At the DFT (r2SCAN) level, La$_{2}$GaAl$_{2}$Ge (space group P-6m2) shows an elastic constant (C11) of 162 GPa, an elastic constant (C12) of 44.7 GPa, an elastic constant (C13) of 38.5 GPa, an elastic constant (C33) of 104 GPa and an elastic constant (C44) of 60.4 GPa. According to DFT (r2SCAN), CaY$_{2}$Mg$_{3}$ (space group P4/mmm) has an elastic constant (C11) of 52.2 GPa, an elastic constant (C12) of 30.2 GPa, an elastic constant (C13) of 29.3 GPa, an elastic constant (C33) of 50.3 GPa, an elastic constant (C44) of 36.7 GPa and an elastic constant (C66) of 39.4 GPa. According to DFT (r2SCAN), VMo$_{2}$Al (space group Ama2) has an elastic constant (C44) of 143 GPa, an elastic constant (C55) of 95.7 GPa and an elastic constant (C66) of 98.4 GPa. At the r2SCAN+rVV10 level, C$_{26}$H$_{42}$N$_{4}$ (space group P-1) shows an elastic constant (C11) of 15.4 GPa, an elastic constant (C12) of 11.0 GPa, an elastic constant (C13) of 6.4 GPa, an elastic constant (C22) of 17.0 GPa, an elastic constant (C23) of 7.9 GPa and an elastic constant (C33) of 29.8 GPa. At the DFT (r2SCAN) level, Ba$_{3}$HfTi$_{2}$O$_{9}$ (space group P-3m1) shows an elastic constant (C11) of 332 GPa, an elastic constant (C12) of 102 GPa, an elastic constant (C13) of 97.1 GPa, an elastic constant (C33) of 333 GPa, an elastic constant (C44) of 111 GPa and an elastic constant (C14) of 6.2 GPa. According to DFT (r2SCAN), Sr$_{6}$YSc(BO$_{3}$)$_{6}$ (space group R-3) has an elastic constant (C11) of 128 GPa, an elastic constant (C12) of 44.1 GPa, an elastic constant (C13) of 47.8 GPa, an elastic constant (C33) of 177 GPa, an elastic constant (C44) of 48.0 GPa and an elastic constant (C14) of -3.2 GPa. According to DFT (r2SCAN), Sr$_{3}$Au$_{3}$Al$_{2}$ (space group Cmcm) has an elastic constant (C44) of 18.6 GPa, an elastic constant (C55) of 16.2 GPa and an elastic constant (C66) of 18.7 GPa. According to r2SCAN+U, MnV$_{3}$O$_{9}$ (space group C2/c) has an elastic constant (C11) of 60.9 GPa, an elastic constant (C12) of 34.8 GPa, an elastic constant (C13) of 14.9 GPa, an elastic constant (C22) of 104 GPa, an elastic constant (C23) of 32.0 GPa and an elastic constant (C33) of 65.4 GPa. At the r2SCAN+rVV10 level, GaTe (space group R-3m) shows an elastic constant (C11) of 77.7 GPa, an elastic constant (C12) of 20.6 GPa, an elastic constant (C13) of 9.2 GPa, an elastic constant (C33) of 30.8 GPa, an elastic constant (C44) of 10.1 GPa and an elastic constant (C14) of 0.5 GPa. According to r2SCAN+rVV10, Ba$_{4}$NTe$_{2}$ (space group I4/mmm) has an elastic constant (C11) of 65.6 GPa, an elastic constant (C12) of 12.6 GPa, an elastic constant (C13) of 21.5 GPa, an elastic constant (C33) of 73.8 GPa, an elastic constant (C44) of 5.4 GPa and an elastic constant (C66) of 16.5 GPa. According to DFT (r2SCAN), Ta$_{4}$CN (space group C2/m) has an elastic constant (C11) of 495 GPa, an elastic constant (C12) of 146 GPa, an elastic constant (C13) of 219 GPa, an elastic constant (C22) of 474 GPa, an elastic constant (C23) of 208 GPa and an elastic constant (C33) of 416 GPa. At the DFT (r2SCAN) level, monoclinic SrAg2RuF8 (space group P2/m, No. 10) shows an elastic constant (C46) of -3.9 GPa. According to r2SCAN+rVV10, Ba$_{2}$InSbTe$_{5}$ (space group Pnma) has an elastic constant (C11) of 47.5 GPa, an elastic constant (C12) of 31.1 GPa, an elastic constant (C13) of 20.7 GPa, an elastic constant (C22) of 66.3 GPa, an elastic constant (C23) of 19.2 GPa and an elastic constant (C33) of 47.8 GPa. According to r2SCAN+rVV10, Tl2Au2P2Se6 (space group C2/m) has an elastic constant (C11) of 40.6 GPa, an elastic constant (C12) of 17.1 GPa, an elastic constant (C13) of 26.3 GPa, an elastic constant (C22) of 51.4 GPa, an elastic constant (C23) of 11.7 GPa and an elastic constant (C33) of 82.0 GPa. According to r2SCAN+U, ZrV(PO$_{4}$)$_{2}$ (space group C2/m) has an elastic constant (C44) of 82.6 GPa, an elastic constant (C55) of 76.7 GPa, an elastic constant (C66) of 50.0 GPa, an elastic constant (C15) of 12.3 GPa, an elastic constant (C25) of 17.0 GPa and an elastic constant (C35) of 8.0 GPa. According to DFT (r2SCAN), Bi2SnF8 (space group C2/m) (remark: elastically unstable) has an elastic constant (C11) of 153 GPa, an elastic constant (C12) of 50.9 GPa, an elastic constant (C13) of 36.5 GPa, an elastic constant (C22) of 145 GPa, an elastic constant (C23) of 55.0 GPa and an elastic constant (C33) of 121 GPa. At the DFT (r2SCAN) level, ordered Hf$_{0.25}$Zr$_{0.75}$O$_{2}$ (space group P1) shows an elastic constant (C44) of 86.2 GPa, an elastic constant (C55) of 125 GPa, an elastic constant (C66) of 88.5 GPa, an elastic constant (C14) of -1.3 GPa, an elastic constant (C15) of -2.0 GPa and an elastic constant (C16) of -2.8 GPa. At the DFT (r2SCAN) level, Cs$_{3}$Cu$_{8}$Se$_{6}$ (space group C2/m) shows an elastic constant (C11) of 65.3 GPa, an elastic constant (C12) of 26.3 GPa, an elastic constant (C13) of 20.0 GPa, an elastic constant (C22) of 78.8 GPa, an elastic constant (C23) of 19.8 GPa and an elastic constant (C33) of 72.6 GPa. At the r2SCAN+rVV10 level, tolbachite (CuCl$_{2}$) (space group C2/m) shows an elastic constant (C46) of -1.2 GPa. At the r2SCAN+rVV10 level, C$_{10}$H$_{12}$N$_{2}$O$_{7}$ (space group P1) shows an elastic constant (C44) of 11.9 GPa, an elastic constant (C55) of 21.4 GPa, an elastic constant (C66) of 11.0 GPa, an elastic constant (C14) of 2.2 GPa, an elastic constant (C15) of -15.5 GPa and an elastic constant (C16) of -3.5 GPa. At the DFT (r2SCAN) level, ordered Cd$_{0.5}$Zn$_{0.5}$S (space group Pmn2$_{1}$) shows an elastic constant (C11) of 98.8 GPa, an elastic constant (C12) of 55.7 GPa, an elastic constant (C13) of 43.0 GPa, an elastic constant (C22) of 108 GPa, an elastic constant (C23) of 47.1 GPa and an elastic constant (C33) of 111 GPa. At the DFT (r2SCAN) level, Y$_{3}$Mg$_{2}$Ir$_{3}$Zn (space group Amm2) shows an elastic constant (C11) of 147 GPa, an elastic constant (C12) of 88.0 GPa, an elastic constant (C13) of 91.4 GPa, an elastic constant (C22) of 156 GPa, an elastic constant (C23) of 70.0 GPa and an elastic constant (C33) of 150 GPa. At the r2SCAN+U level, Be3Mn4Ge3O12Se (space group P-43n) shows an elastic constant (C11) of 151 GPa, an elastic constant (C12) of 91.6 GPa and an elastic constant (C44) of 47.4 GPa. According to r2SCAN+rVV10, C$_{7}$H$_{6}$CuN$_{4}$ (space group Cmcm) has an elastic constant (C11) of 80.5 GPa, an elastic constant (C12) of 22.6 GPa, an elastic constant (C13) of 27.7 GPa, an elastic constant (C22) of 21.7 GPa, an elastic constant (C23) of 19.2 GPa and an elastic constant (C33) of 42.2 GPa.